cubic La2Rh2O7 (Fd-3m, #227), double counting: following, bands: r2scan, kelvin: 600
functional: r2SCAN+DMFT at 600 K
resistivity's change with a tenth of the assumed scattering rate: 35 %
paramagnet's electronic thermal conductivity at 600 K by DMFT: 2.6 W/(m K)

tetragonal Ti6Fe6H (P4/mmm, #123), double counting: fixed, bands: r2scan, kelvin: 600
functional: r2SCAN+DMFT at 600 K with a fixed double counting
resistivity's change with a tenth of the assumed scattering rate: 82 %